DFT (LDA) gives the Fe_Ir defect (next to 6 Al, 4 Ir, 2 Ru and 2 Ti) in intermetallic Ti₂Ru₃Ir₃Al₄ (Imm2) (1 in 6) a N(E) within ~0.4 eV of EF of 0.409 states/eV per atom.